{"compound": "Pt₄IrCo₄", "space_group": "#12", "method": "DFT (r2SCAN)", "formation energy [eV per atom]": 0.0}
{"compound": "Al₇Pd₁₆Zr₆", "space_group": "#225", "method": "DFT (LDA)", "net magnetic moment [μB per atom]": 0.0}
{"compound": "InHf", "space_group": "#63", "method": "DFT (PBEsol)", "shear modulus [GPa]": 38, "Young's modulus [GPa]": 103}
{"compound": "GdHfTaO6", "space_group": "Pna21", "method": "DFT (r2SCAN)", "remark": "the magnetic order is undecided", "net magnetic moment [μB per atom]": 0.0}
{"compound": "K2MgSn", "space_group": "P63/mmc", "system": "(0001) surface", "method": "DFT (r2SCAN)", "work function [eV]": 1.5}
{"compound": "Fe₅SiB₂", "space_group": "#140", "system": "(102) slab", "method": "DFT (r2SCAN)", "surface energy [J/m²]": 2.4}
{"compound": "Al₂BaSb₂", "space_group": "#194", "method": "r2SCAN+rVV10", "bulk modulus [GPa]": 47}
{"compound": "zincblende GaN", "system": "(331) slab", "method": "DFT (r2SCAN)", "remark": "may be polar", "surface energy [J/m²]": 2.6}